Computed values

crystal	symmetry	system	method	remark	result
bare Cu(111)	-	reaction Ti(NMe2)3* → Ti(NMe2)2* + NMe2* (further dissociation; following Ti(NMe2)4 → Ti(NMe2)3* + NMe2*; the grafted Ti is bonded to three Cu of the surface), 0.88 nm² cell	r2SCAN+rVV10	not checked against measurements	reaction energy (ΔE_rxn) 1.41 eV
HNMe2 adsorbed on bare amorphous HfO2	-	undissociated, 0.84 molecules/nm²	ωB97M-V//r2SCAN+rVV10	not checked against measurements; one small patch, and a learned potential made the glass	E_ads (negative for stable adsorption) -2.07 eV
Ge(100)-(2×1)-H with H–Ge–Ge–H dimers, after uptake of 3.1 O per nm²	-	A = 1.28 nm² per surface cell	r2SCAN+rVV10	a rebuilt layer, which a real surface needn't reach; from a provisional projection	back-bond strength as mean ICOHP before modification, Ge–Ge bonds that stay intact at surface Ge bonding to 2 added O -5.22 eV; average back-bond ICOHP to Ge after surface modification (unbroken bonds, surface Ge with 2 added O) -5.30 eV
ruthenium monosilicide (RuSi)	Pm-3m	W diffusion via vacancies, on the Si sublattice, in a pair with one Si vacancy	PBEsol on r2SCAN geometries	not checked against measurements; an upper bound; activation energies built on it missed their lab check	migration energy for three-dimensional diffusion 3.90 eV; highest saddle-point energy for solute jumps, relative to the most stable solute–vacancy pair 2.76 eV
(0001) face of beta-Si3N4 carrying 6.0 NH2 sites and 6.0 NH sites per nm²	-	band of the rock of CH3 bonded to N (the lower in wavenumber of 2 such; one mode per cell) at the reacting site after the step N-Hf(NH2)(NEtMe)2* + NH3 → N-Hf(NH2)2(NEtMe)* + HNEtMe (earlier: Hf(NEtMe)4 binds at N-H and loses NEtMe as HNEtMe, then NH3 replaces the grafted group's NEtMe with NH2, releasing HNEtMe), A_cell = 1.5 nm²	r2SCAN+rVV10	such values missed their lab check in r2SCAN+rVV10; the product may have lower forms	harm. freq. 1111 1/cm; ω_harm (D in place of H) 855 1/cm
non-crystalline Ga-Zn oxide of metal composition Ga:Zn = 1:1	-	Ga atom (bonded to 4 O; 3.13 Å from the defect) at an O vacancy holding two H (charge +2; as one H on metal and a hydroxyl; the missing O was bonded to 2 Ga and 1 Zn; nearest metals Zn at 1.7 Å, Ga at 1.8 Å, Ga at 3.0 Å, Ga at 3.1 Å and Ga at 3.6 Å)	HSE06 on r2SCAN geometries	such values missed their lab check; a learned potential made the glass; includes a lasting rearrangement of the glass	⁷¹Ga quadrupolar coupling constant C_Q -23.7 MHz
As dangling bond on an As–As pair whose other back-bonds go to two Ga, near the Al2O3/As-terminated GaAs(001) interface	-	1.2 Å into the GaAs from interface 1, the upper As-terminated (001) face of GaAs against Al2O3, total charge 0, reaction: As-H → bare As + H on a nearby anion	r2SCAN	one path at one site in one model; not checked against measurements	barrier for the forward reaction 1.54 eV; reverse activation energy 1.07 eV; energy change of the reaction (products minus reactants) 0.47 eV
trimethylsilylated amorphous SiO2 (2.1 OSi(CH3)3 nm⁻², 2.1 OH nm⁻²)	-	etch step (*O)3Si(OSi(CH3)3) + HF(g) + HF(g) → (*O)2SiF(OSi(CH3)3) + *OH + HF(g) (HF breaking the Si-O back bond, with a second HF as the proton's relay), initial d(Si-O) = 1.60, 1.60, 1.66, 1.66 Å at the reacting Si, 1.66 Å bond broken, cell area 1.45 nm²	HSE06-D3(BJ)//r2SCAN+rVV10	not checked against measurements; a better way to the gas may need less; one patch of a glass that a learned potential made; one site of one small amorphous model; the reference surface relaxed to a lower form	E_des of the gaseous product 0.51 eV
non-crystalline In-Ga oxide of metal composition In:Ga = 1:1	-	quenched structure 5, no defects	LAK ΔSCF on r2SCAN geometries	such values missed their lab check; a learned potential made the glass	shift of the mean ΔBE (O 1s − In 3d) from its value in crystalline In2O3 0.14 eV; shift of the average ΔBE (O 1s − Ga 2p) from its value in crystalline β-Ga2O3 -0.40 eV
an extra W atom in hydrogenated amorphous carbon (a-C:H) with 36% H	-	charge 0, mean over cells	r2SCAN	the glass is a bond-switching model; an electronic state is unsure	Bader charge of W at the start of migration 1.50 e; total magnetisation at the starting point of the migration path 0.0 Bohr magnetons; nearest-neighbor distance of W in the initial state of migration 2.06 Å; initial-state strain energy of the glass matrix for migration 2.83 eV
gaseous PCl2(NHtBu)	-	name: (tert-butylamino)dichlorophosphine	binary-encounter-Bethe (BEB) theory on G0W0 levels//ωB97X-D3(BJ)	not checked against measurements	E(σ_max) for electron-impact ionization 71 eV
non-crystalline In-Ga oxide of metal composition In:Ga = 3:1	-	O atom (bonded to 2 In and 2 Ga; to 1 In and 2 Ga without the defect; 3.97 Å from the defect) at an O vacancy with one H 3.7 Å away (charge -1; as H on metal; the missing O was bonded to 2 In and 1 Ga; the metals nearest to the vacant site are In at 2.0 Å, In at 2.0 Å, In at 3.4 Å, In at 3.4 Å and In at 3.5 Å)	HSE06 on r2SCAN geometries	such values missed their lab check; a learned potential made the glass; metals trap two of the electrons, and in HSE06 such forms are almost never as stable as charge +1	nuclear quadrupole coupling constant C_Q of ¹⁷O 2.30 MHz
uncovered W(110) substrate	-	one impact of a neutral 25 eV Kr atom, perpendicular impact on a slab at 0 K, lateral offsets of 0.87 Å from an uppermost W and 0.84 Å from W lying 2.1 Å below the top, depth positive below the highest host atom	r2SCAN molecular dynamics	one trajectory, not a mean	projectile kinetic energy at 1.3 fs 25.04 eV; projectile kinetic energy at 9.8 fs 25.02 eV; projectile kinetic energy at 18.4 fs 24.85 eV; projectile kinetic energy at 27 fs 23.86 eV; projectile kinetic energy at 36.2 fs 17.45 eV; projectile kinetic energy at 42.9 fs 7.21 eV
N on C's site with added H near the interface of SiO2 on the polar faces of 4H-SiC	-	3.9 Å into the 4H-SiC from interface 1, the Si face, (0001), of 4H-SiC against SiO2	HSE06	one site in one model; a metastable level; the passivant doesn't stay bonded at the defect; this method missed its lab check	ε(+1/0) − E_VBM, 4H-SiC 0.59 eV
non-crystalline In-Zn oxide of metal composition In:Zn = 1:3	-	In atom (bonded to 5 O; 2.68 Å from the defect) at interstitial H (charge +1; as a hydroxyl; nearest metals Zn at 2.2 Å, Zn at 2.5 Å, In at 2.7 Å, In at 2.8 Å and Zn at 2.8 Å)	LAK on r2SCAN geometries	such values missed their lab check, which had only other elements; a learned potential made the glass	C_Q (e²qQ/h) of ¹¹⁵In -224 MHz
interstitial F at the coincidence interface of B20 CoSi(001) with TiN(001)	-	minimum-energy site, areal solute density 1/0.77 nm⁻², commensurate 4:9 surface cells, θ = 0°, ε(TiN) = -2.4%, -2.4%	r2SCAN	an idealized interface, with no sites tried inside the TiN; r2SCAN probably overstates its magnetism; may not be fully relaxed; the host has moments that may be an artifact; the interface was relaxed in a higher electronic state	nearest Si neighbour distance from the F solute 1.75 Å; nearest Ti neighbour distance from the F solute 1.93 Å; nearest Co neighbour distance from the F solute 2.03 Å; atoms-in-molecules (AIM) charge of the F solute atom -0.90 e; Hirshfeld magnetic moment of the F solute 0.02 Bohr magnetons; V_Voronoi of the F solute 10.9 Å3
hydroxylated α-Al2O3(0001), with 15.3 bridging OH per nm²	-	reaction O-H* + GeH4 → O-GeH3* + H2 (first ligand exchange), 1.37 nm² cell	HSE06-D3(BJ)//r2SCAN+rVV10	not checked against measurements	binding energy of the reactant to the surface (negative if bound) -0.35 eV; ΔE_rxn (separated reactants → separated products) 0.03 eV; energy of reaction ΔEr at the most favourable site studied (reactants and products both separated) -0.19 eV; reaction energy from isolated reactants to adsorbed products (before desorption) -0.09 eV; energy of desorption of the volatile reaction product 0.12 eV
bare Co(0001)	-	S atom (bonded to H and C, and to 2 Co of the surface) of intact adsorbed PhSH, coverage 1.19 per nm²	r2SCAN ΔSCF on r2SCAN+rVV10 geometries	its lab check passed, but had no case like this; at best metastable, as a reacted form is lower	S 2p3/2 binding energy (referenced to the Fermi level, calibrated to one measured line) 164.00 eV
carbon (C)	Fd-3m	pair made of a S substitutional and interstitial H, charge 0, Cs symmetry, local vibrational mode: the 2nd highest of 3, a bend or wag of H across its bond to S	RPBE at r2SCAN's lattice	-	harm. freq. 1978 1/cm
bare Pt(111)	-	surface Pt atom (bonded to 9 Pt, and to Cl of the adsorbate; level with the adsorbate-free surface's top heavy atom; one of 6 alike) beside reacted Cl2 (split into 2 × Cl (on Pt)), coverage 0.94 per nm²	r2SCAN+rVV10	other products may be lower	shortest Pt–Pt bond 2.68 Å; d_max(Pt–Pt) 2.96 Å; Pt–Cl(ads) bond length 2.46 Å
solid Lu(hmds)(C10H9)2 (C10H9 has SMILES Cc1cc2cccc[c-]2c1)	-	molecular crystal, sp. gr. P21/c, Z(primitive) = 4, assumed isotypic with the Gd analogue	rev-vdW-DF2	this method missed its lab check on differences between like compounds; this functional's sublimation energies depend on the pseudopotentials	vibrationless sublimation energy Δ_subE at 0 K 149.1 kJ/mol; heat of sublimation at 298 K (approximated as static energy − 2RT) 144.2 kJ/mol; energy required to separate the crystal into isolated molecules frozen at their crystal geometry 154.3 kJ/mol; energy change on relaxing an isolated molecule from its crystal geometry -5.2 kJ/mol
gas-phase dissociation TePhCl⁻ → TeCl⁻ + Ph	-	-	ωB97M-V//ωB97X-D3(BJ)	not checked against measurements	energy of dissociation at 0 K 2.05 eV
amorphous In-Ga-Zn-O (In:Ga:Zn = 3:1:2)	-	O atom (bonded to 2 In and 2 Zn; 3.42 Å from the defect) at an O vacancy holding one H (charge -1; as H on metal; the missing O was bonded to 1 In, 1 Ga and 2 Zn; nearest metals Ga at 2.0 Å, Zn at 2.1 Å, Zn at 2.1 Å, In at 2.5 Å and Ga at 3.3 Å)	LAK on r2SCAN geometries	such values missed their lab check; a learned potential made the glass; it may ionize in a larger cell; metals trap two of the electrons, and in HSE06 such forms are almost never as stable as charge +1; the sign means little, as η is near 1	nuclear quadrupole coupling constant C_Q of ¹⁷O -1.44 MHz
H2O on the Si-terminated RhSi(011) surface (MnP type, axes b < a < c) with a precoverage of 12.6 Si per nm²	-	lateral cell area: 1.58 nm²	r2SCAN+rVV10//rev-vdW-DF2	the same calculation in rev-vdW-DF2 missed its lab check on clean surfaces; the surface itself rearranges; the layer rearranges into a higher form than its reference, and a lower one may exist; the search may have missed a lower arrangement of the layer	adsorption energy (negative values indicate binding) -0.61 eV; weakening of adsorption relative to the clean surface (positive if weaker) 0.16 eV
reaction 22 TiSi(s) + Ti(C6H6)2(g) → 11 TiSi2(s) + 12 TiC(s) + 6 H2(g)	-	-	optB88-vdW//rev-vdW-DF2	this method missed its lab check, putting depositions too far uphill	reaction energy from total electronic energies -7.10 eV; reaction Gibbs energy at 200 °C with all gaseous species at partial pressures of 1 bar -11.39 eV; reaction Gibbs energy at 300 °C with all gaseous species at partial pressures of 1 bar -11.97 eV; reaction Gibbs energy at 400 °C with all gaseous species at partial pressures of 1 bar -12.55 eV
GaMe3 adsorbed on GaN(10-10), with one F on each top Ga and one H on each top N	-	coverage 1.01 per nm², reacted: split into GaC2H6F (with F from the surface, on F) and CH3 (on Ga), 1 Ga-C bond opened	r2SCAN+rVV10	not checked against measurements; other products may be lower	adsorption energy of the reacted state relative to the gas-phase molecule (negative if exothermic) -1.78 eV
amorphous In-Ga-Zn-O (In:Ga:Zn = 1:3:2)	-	O atom (bonded to 1 In, 1 Ga and 2 Zn; 3.92 Å from the defect) at an O vacancy holding two H (charge 0; as two H on metals; the missing O was bonded to 2 Ga and 2 Zn; nearest metals Zn at 1.9 Å, Ga at 2.0 Å, Ga at 2.1 Å, Zn at 2.4 Å and Zn at 3.4 Å)	LAK on r2SCAN geometries	such values missed their lab check; a learned potential made the glass	nuclear quadrupole coupling constant C_Q of ¹⁷O 3.90 MHz
cleavage of one H atom from adsorbed SiHBr2 to form SiBr2* and H* on the Sc/Si termination of ScSi(010) (axes chosen so that c < a < b)	-	-	rev-vdW-DF2	this method missed its lab check; an adsorbate has partly split; only an estimate, as no saddle converged	Ea from the adsorbed reactant 0.23 eV
reaction CH3CH2OH* + F* → CH3CH2O* + HF* on Rh(111) precovered with 9.9 F per nm²	-	lateral cell area: 1.01 nm²	harmonic transition-state theory on r2SCAN+rVV10//rev-vdW-DF2	the same calculation in rev-vdW-DF2 missed its lab check on clean surfaces' barriers; the slab's lower magnetic state isn't used	log10 of the forward reaction rate per site in s⁻¹ at unit coverages and 200 °C 5.0; log10 of the forward reaction rate per site in s⁻¹ at unit coverages and 300 °C 6.3; log10 of the forward reaction rate per site in s⁻¹ at unit coverages and 400 °C 7.3
a Ga vacancy near the interface of SiO2 on the polar faces of GaN	-	0.6 Å into the GaN from interface 1, the Ga face, (0001), of GaN against SiO2, at a site bonded to 3 N + 1 O	HSE06	one site in one model; shallow levels aren't counted; a nearby site is lower; a lower state of another sort isn't counted; includes a wider rearrangement of the stack	most stable defect charge state with the Fermi energy at the valence-band maximum of GaN 3 e; stable charge state at the CBM of GaN -3 e
ditungsten carbide (W2C)	P-31m	interstitial Pd (Pd_i) diffusion	PBEsol on r2SCAN geometries	not checked against measurements	migration energy in the (001) plane 1.71 eV; migration energy for three-dimensional diffusion 3.25 eV; solution energy at the highest saddle point, relative to bulk Pd 5.87 eV
an O vacancy with added Se near the interface of amorphous Al2O3 on amorphous InGaZnO4	-	0.2 Å into the amorphous InGaZnO4 from interface 1	HISS	one site in one model; a metastable level in HSE06; includes a wider rearrangement of the stack; the same calculation in HSE06 missed its lab check	defect level (+1/0) above EV of a-InGaZnO4 2.29 eV